r2SCAN+rVV10 gives Mo(CO)6 adsorbed on a full inhibitor layer of benzenethiol (bound by PhSH → C6H5S* + ½ H2; 2.8 per nm²), less one molecule per cell, on TiN(100) (clean surface) (1.78 nm² cell) (remark: its electronic state is in doubt) a d_min(O_molecule–Ti_surface) of 2.32 Å, an elevation of the precursor's Mo above the highest non-hydrogen atom of the undisturbed layer of 2.0 Å and a net molecular charge in the adsorbed state (Bader partitioning) of -0.09 e.